Crystal, System, Method, Remark, Shift of the top interface's electron barrier from the stoichiometric interface's [eV]
short-circuited W(110)/Hf0.5Zr0.5O2(001)/W(110) capacitor with a polar Pca2_1 film, "8 cation planes thick, ordered alloy, bcc W strained to fit the film, abrupt single-domain model, polarization counted from cubic fluorite, with Ti in place of all the outermost cations at its top interface, polarized toward the top interface", TASK on r²SCAN+rVV10 geometries, not checked against measurements, 0.15
a shorted capacitor of polar (Pca21) Hf0.5Zr0.5O2 (001) between Mo(110) electrodes, "8 cation planes thick, ordered alloy, bcc Mo strained to fit the film, abrupt single-domain model, polarization counted from cubic fluorite, with W in place of all the outermost cations and 1 O added for each outermost cation at its top interface, polarized away from the top interface", RPBE on r²SCAN+rVV10 geometries, not checked against measurements; the film became distorted at an interface, 0.53